First-principles data

| Compound | Space group | System | Theory | Remark | Result |
|---|---|---|---|---|---|
| MoTiV2Si4 | Pmm2 | - | DFT-PBEsol | without LO-TO splitting | highest zone-center phonon 451 cm⁻¹ |
| PtSr2Se | P4/mmm | - | hybrid DFT (HSE06) | - | computed band gap 1.77 eV |
| Lu2N | R-3m | at the lattice parameters of Y2N | r2SCAN+D3(BJ) | - | lowest optical phonon at the zone centre (negative if imaginary) 27.03 cm⁻¹ |
| MgCaSi | P63mc | - | rMS-RPBEl | doubtful: it includes the strain energy of another functional's geometry | formation energy -0.32 eV per atom |